Task: estimate the r2SCAN molecular dynamics result for the recoil ejection of ZnCl2 from the surface of reconstructed OH-terminated amorphous InGaZnO$_{4}$ after addition of HCl at 6.9 per nm² (entire ZnCl$_{2}$ fragment knocked perpendicularly away from the surface, initially held by 2 Zn–Cl bonds with its Zn atom 2.13 Å lower than the highest atom, lateral cell area 1.16 nm², 0 K) (remark: not checked against measurements; may be off, as the trajectory didn't conserve energy well; a learned potential made the glass).
Answer: estimated asymptotic outward kinetic energy of ZnCl$_{2}$ for an initial recoil energy of 2.843 eV 0.15 eV